Within PBEsol+DMFT, the Co-Ag-Al compound Co₃AgAl₄ (P3m1, #156) is found to have a largest lasting moment of a d shell in the paramagnet of 0.671 μB, a largest instantaneous moment of a d shell of 1.549 μB and a mass enhancement of the quasiparticles of 1.945.
La₂TiZnAs₂O₂ (P-4m2, #115) (-0.75% uniaxial strain parallel to [100]) was studied in PBEsol+DMFT, where its largest lasting moment of a d shell in the paramagnet equals 0.465 μB, its largest instantaneous moment of a d shell equals 1.694 μB and its mass enhancement of the quasiparticles equals 1.339.
Within PBEsol+DMFT, SrMgNi2Si2 (P-3m1) is found to have a largest lasting moment of a d shell in the paramagnet of 0.015 μB, a largest instantaneous moment of a d shell of 0.935 μB and a mass enhancement of the quasiparticles of 1.105.
MoSnSe4 (Imm2) (on the lattice of ZrSnSe4) was studied in PBEsol+DMFT, where its largest lasting moment of a d shell in the paramagnet equals 1.433 μB and its largest instantaneous moment of a d shell equals 2.164 μB.
TaWNb₂Si₄Sb₄ (I4mm, #107) was studied in PBEsol+DMFT, where its largest lasting moment of a d shell in the paramagnet equals 0.000 μB, its largest instantaneous moment of a d shell equals 1.712 μB and its mass enhancement of the quasiparticles equals 1.020.
Nb3Cu5 (P4/mmm) was studied in PBEsol+DMFT, where its largest lasting moment of a d shell in the paramagnet equals 0.155 μB, its largest instantaneous moment of a d shell equals 1.763 μB and its mass enhancement of the quasiparticles equals 1.097.
Within PBEsol+DMFT, L12 Fe₃Ga is found to have a largest lasting moment of a d shell in the paramagnet of 1.776 μB and a largest instantaneous moment of a d shell of 2.322 μB.
LiCa₂RuO₆ (lithium calcium ruthenium oxide) (I4/m, #87) was studied in PBEsol+DMFT, where its largest lasting moment of a d shell in the paramagnet equals 0.515 μB, its largest instantaneous moment of a d shell equals 1.750 μB and its mass enhancement of the quasiparticles equals 1.347.
Within PBEsol+DMFT, VBSe (R-3m, #166) is found to have a largest lasting moment of a d shell in the paramagnet of 0.114 μB, a largest instantaneous moment of a d shell of 1.787 μB and a mass enhancement of the quasiparticles of 1.186.
MnCo5Tl6 (Cmmm) was studied in PBEsol+DMFT, where its largest lasting moment of a d shell in the paramagnet equals 3.398 μB and its largest instantaneous moment of a d shell equals 3.553 μB.
Within PBEsol+DMFT, the Fe-Co compound FeCo₇ (Pmmm, #47) is found to have a largest lasting moment of a d shell in the paramagnet of 1.931 μB and a largest instantaneous moment of a d shell of 2.458 μB.
Within PBEsol+DMFT, the V-Sn compound V₂Sn (I4/mmm, #139) is found to have a largest lasting moment of a d shell in the paramagnet of 0.256 μB, a largest instantaneous moment of a d shell of 1.929 μB and a mass enhancement of the quasiparticles of 1.351.
Zr₂PdSi₂ (zirconium palladium silicide) (Immm, #71) was studied in PBEsol+DMFT, where its largest lasting moment of a d shell in the paramagnet equals 0.026 μB, its largest instantaneous moment of a d shell equals 0.794 μB and its mass enhancement of the quasiparticles equals 1.006.
nickel subsulfide (Cmcm, #63) was studied in PBEsol+DMFT, where its largest lasting moment of a d shell in the paramagnet equals 0.210 μB, its largest instantaneous moment of a d shell equals 1.048 μB and its mass enhancement of the quasiparticles equals 1.658.
Within PBEsol+DMFT, the Ta-Co-Al compound TaCo₄Al₃ (I4/mmm, #139) is found to have a largest lasting moment of a d shell in the paramagnet of 0.323 μB, a largest instantaneous moment of a d shell of 1.384 μB and a mass enhancement of the quasiparticles of 1.610.
CuAs2O6 (P-1) (-0.8% uniaxial strain along [010]) was studied in PBEsol+DMFT, where its largest lasting moment of a d shell in the paramagnet equals 0.842 μB and its largest instantaneous moment of a d shell equals 0.933 μB.
the Nb-Mn-Fe compound NbMn₈Fe₃ (P3m1, #156) was studied in PBEsol+DMFT, where its largest lasting moment of a d shell in the paramagnet equals 1.150 μB, its largest instantaneous moment of a d shell equals 2.152 μB and its mass enhancement of the quasiparticles equals 1.829.
the Fe-Pd-Cu compound FePdCu₂ (I-4m2, #119) was studied in PBEsol+DMFT, where its largest lasting moment of a d shell in the paramagnet equals 2.639 μB and its largest instantaneous moment of a d shell equals 2.786 μB.
Within PBEsol+DMFT, MoRh6Sn (P4/mmm) (-2% biaxial strain in the (001) plane) is found to have a largest lasting moment of a d shell in the paramagnet of 0.077 μB, a largest instantaneous moment of a d shell of 1.772 μB and a mass enhancement of the quasiparticles of 1.150.
Within PBEsol+DMFT, the Ru-Ni-Pt-Pd compound RuNi₂Pt₂Pd (P4/mmm, #123) (biaxially strained by -1% in the (001) plane) is found to have a largest lasting moment of a d shell in the paramagnet of 0.352 μB, a largest instantaneous moment of a d shell of 1.608 μB and a mass enhancement of the quasiparticles of 1.787.
Within PBEsol+DMFT, vanadium dioxide (Cmcm, #63) is found to have a largest lasting moment of a d shell in the paramagnet of 1.911 μB and a largest instantaneous moment of a d shell of 2.152 μB.
tetragonal SrCuO₂ was studied in PBEsol+DMFT, where its largest lasting moment of a d shell in the paramagnet equals 0.152 μB, its largest instantaneous moment of a d shell equals 0.748 μB and its mass enhancement of the quasiparticles equals 1.566.
Within PBEsol+DMFT, CrAgTe4 (P2/m) is found to have a largest lasting moment of a d shell in the paramagnet of 3.211 μB and a largest instantaneous moment of a d shell of 3.454 μB.
Within PBEsol+DMFT, the Fe-Sn compound Fe₇Sn (I4/mmm, #139) is found to have a largest lasting moment of a d shell in the paramagnet of 2.341 μB and a largest instantaneous moment of a d shell of 2.605 μB.
Within PBEsol+DMFT, Ru2Mn (P-3m1) (remark: not the ground state) is found to have a largest lasting moment of a d shell in the paramagnet of 2.945 μB and a largest instantaneous moment of a d shell of 3.264 μB.
the Ni-Ir-Ga-Al compound Ni₂Ir₄GaAl (P4/mmm, #123) was studied in PBEsol+DMFT, where its largest lasting moment of a d shell in the paramagnet equals 0.358 μB, its largest instantaneous moment of a d shell equals 1.080 μB and its mass enhancement of the quasiparticles equals 1.392.
RbMnSb (rubidium manganese antimonide) (P4/nmm, #129) was studied in PBEsol+DMFT, where its largest lasting moment of a d shell in the paramagnet equals 4.707 μB and its largest instantaneous moment of a d shell equals 4.739 μB.
the La-Co-Zn compound La₄Co₃Zn (Pmm2, #25) was studied in PBEsol+DMFT, where its largest lasting moment of a d shell in the paramagnet equals 0.532 μB, its largest instantaneous moment of a d shell equals 1.541 μB and its mass enhancement of the quasiparticles equals 1.422.
Ti₂SnN (titanium tin nitride) (P6₃/mmc, #194) was studied in PBEsol+DMFT, where its largest lasting moment of a d shell in the paramagnet equals 0.175 μB, its largest instantaneous moment of a d shell equals 1.574 μB and its mass enhancement of the quasiparticles equals 1.220.
Li₂MnSiSe₄ (I-4, #82) was studied in PBEsol+DMFT, where its largest lasting moment of a d shell in the paramagnet equals 4.800 μB and its largest instantaneous moment of a d shell equals 4.821 μB.
Hf₂Ir₂Co₂InGa (I-4, #82) was studied in PBEsol+DMFT, where its largest lasting moment of a d shell in the paramagnet equals 0.665 μB, its largest instantaneous moment of a d shell equals 1.502 μB and its mass enhancement of the quasiparticles equals 2.030.
Within PBEsol+DMFT, PdPtMnTe₆ (palladium platinum manganese telluride) (P312, #149) is found to have a largest lasting moment of a d shell in the paramagnet of 2.927 μB and a largest instantaneous moment of a d shell of 3.189 μB.